Simulation summary

According to rev-vdW-DF2, the reaction SiFI3* → SiFI2* + I* on Si-terminated Mo5Si3(110) has a Si-I distance in the transition state (breaking bond) of 2.84 Å, a magnitude of the transition state's imaginary frequency (rigid slab) of 62 cm-1, a net Bader charge on the adsorbate in the transition state of -0.25 e and a zero-point correction to the forward barrier of -0.01 eV.
According to rev-vdW-DF2, the cyclo[C(CH2CH3)(SiI3)CHCHCHCH]* → cyclo[C(CH2CH3)(SiI2)CHCHCHCH]* + I* step on NiSi(010) (mixed Ni/Si termination, axes b < a < c) (remark: the surface itself rearranges; further bonds break past the saddle) has a Si-I distance in the transition state (breaking bond) of 3.17 Å, a magnitude of the transition state's imaginary frequency (rigid slab) of 14 cm-1, a net Bader charge on the adsorbate in the transition state of -1.48 e and a zero-point correction to the forward barrier of -0.03 eV.
At the rev-vdW-DF2 level, SiH2I2* → SiH2I* + I* on Ru/Si-terminated RuSi(110) (CsCl-type) with 14.4 Si per nm² already adsorbed (supercell area of 0.97 nm²) shows a Si-I distance in the transition state (breaking bond) of 2.65 Å, a magnitude of the transition state's imaginary frequency (rigid slab) of 124 cm-1, a net Bader charge on the adsorbate in the transition state of -0.21 e and a zero-point correction to the forward barrier of -0.03 eV.